compound  space group  functional  mean atomic volume [Å^3/atom]
Ag2MgSSe3Sn  Cm  ωB97X  27.0
C4Mo2NbV  Cmmm  HSE12s  9.9